When CuInNiRh (F-43m, No. 216) is calculated with r2SCAN meta-GGA, the L* value is 80, the a* value is -2, the color parameter b* is 6 and the CIE 1976 a,b chroma is 6.
When Bi2(SeO3)2(SeO4) (C2/c) is calculated with r²SCAN shifted to the HSE06 gap, the static index of refraction (electronic only) is 2.00, the high-frequency relative permittivity is 3.99, the real part of the complex refractive index at 589 nm is 2.04, the long-wavelength birefringence is 0.123, the birefringence at 589 nm is 0.132 and the Abbe number Vd is 30.
We ran r²SCAN+U on Cr5O12 (Pbcn) and found that its net magnetization is 0.00 μB per atom.
When Hf₄SiSn (P4/mcc, No. 124) is calculated with r2SCAN meta-GGA, the imaginary part of the interband dielectric function at 3 eV is 13 and the imaginary part of the interband dielectric function at 5 eV is 8.5.
When Lu2CI2 (R-3m) is calculated with r²SCAN+rVV10, the energy separation between the two highest valence bands is 0.00 eV.
We ran r2SCAN meta-GGA on Au₄MgY (C2/m, No. 12) and found that its imaginary part of the interband dielectric function at 0.5 eV is 28, its imaginary part of the interband dielectric function at 0.75 eV is 29, its imaginary part of the interband dielectric function at 1 eV is 21, its imaginary part of the interband dielectric function at 1.25 eV is 20, its imaginary part of the interband dielectric function at 1.5 eV is 17 and its imaginary part of the interband dielectric function at 2 eV is 20.
When AuLi₃Se₂ (Ibam, No. 72) is calculated with r2SCAN meta-GGA, the calculated minimum vertical gap between the valence and conduction bands is 2.63 eV and the calculated Eg^SOC is 2.32 eV.
We ran r²SCAN+U on AmCoO₃ (C2/m, No. 12) and found that its m(Am) is 5.47 Bohr magnetons.
When Nb2RhCu (P4/mmm) is calculated with r2SCAN meta-GGA, the average QTAIM charge of Nb is 0.83 e, the average QTAIM charge of Rh is -1.13 e and the average QTAIM charge of Cu is -0.53 e.
When Na₂O₃Pb (C2/m, No. 12) is calculated with r²SCAN shifted to the HSE06 gap, the calculated optical absorption onset relative to Eg is 0.29 eV, the photon energy hν at the 10 per micron onset of direct absorption is 3.38 eV, the direct absorption coefficient at 589 nm is 0.00 per μm and the η_max of an ideal 0.5 μm thick solar cell (direct transitions only) is 5.7 %.
When Sr3US6 (R-3c) is calculated with r²SCAN+rVV10 shifted to the HSE06 gap, the n⊥c (λ = 589 nm) is 2.67 and the refractive index n in the crystallographic c direction at λ = 589 nm is 2.54.
When BaMg₁₇Y (R3m, No. 160) is calculated with r2SCAN meta-GGA, the shear modulus μ is 25.9 GPa, the tensile modulus is 62.9 GPa, the Poisson ratio is 0.21, the mass per unit volume is 2.22 g cm⁻³, the bulk modulus is 36.7 GPa and the elastic anisotropy index Aᵁ is 0.06.
When Fe₂Ge₃ (P-4c2, No. 116) is calculated with r2SCAN meta-GGA, the calculated band gap Eg is 0.45 eV.
When CrMgO₃ (Pnma, No. 62) is calculated with r²SCAN+U, the magnitude of the Cr quadrupole coupling constant is 22.0 MHz and the highest ν_NQR(Cr) is 12.4 MHz.
We ran r2SCAN meta-GGA on ClNaO₄ (Pnma, No. 62) and found that its average Bader volume per Na atom is 9.3 Å³, its average Bader volume per Cl atom is 5.0 Å³ and its average Bader volume per O atom is 15.5 Å³.
We ran r²SCAN+U on AsCuNi₂O₆ (R3, No. 146) and found that its separation of the two highest valence bands in the VBM spin channel is 0.00 eV.
We ran r2SCAN meta-GGA on DyN₇Si₄Sr (P6₃mc, No. 186) (remark: 4f levels left out) and found that its formation energy relative to the convex hull is 1 meV atom⁻¹ and its mass per unit volume is 4.97 g cm⁻³.
When AlScZr₂ (I4/mmm, No. 139) is calculated with r2SCAN meta-GGA, the mean atomic volume is 21.2 Å³ per atom.
We ran r²SCAN+rVV10 on K2ReCl4F2 (I4/mmm) and found that its average QTAIM charge of K is 0.88 e, its average QTAIM charge of Re is 2.06 e, its average QTAIM charge of Cl is -0.60 e and its average QTAIM charge of F is -0.70 e.
When Ag₂SSe (Cm, No. 8) is calculated with r2SCAN meta-GGA, the mean atomic volume is 20.7 Å³ per atom.
When C₁₆H₇CuN₉ (P-1, No. 2) is calculated with r²SCAN+rVV10, the elastic modulus c24 is 0.7 GPa, the elastic modulus c25 is 4.4 GPa, the elastic modulus c26 is -2.3 GPa, the elastic modulus c34 is 4.3 GPa, the elastic modulus c35 is 13.0 GPa and the elastic modulus c36 is 0.3 GPa.
We ran HSE06 hybrid DFT on BaCaGeO4 (P21/m) and found that its calculated minimum vertical gap between the valence and conduction bands is 5.47 eV and its calculated Eg^SOC is 5.47 eV.
We ran r2SCAN meta-GGA on Cu₄Si₄Y₂Zr (Immm, No. 71) and found that its wavelength of the reflectance dip is 720 nm and its reflectance R(λ_dip) is 46 %.
When As₄Cu₂Sr₃ (C2/m, No. 12) is calculated with r2SCAN meta-GGA, the solar absorptivity of the opaque material is 57 %, the VLT (10 nm film) is 32 %, the spectral width of the indefinite-permittivity range is 0.00 eV and the mean imaginary part of the interband dielectric function from 800 to 2500 nm is 16.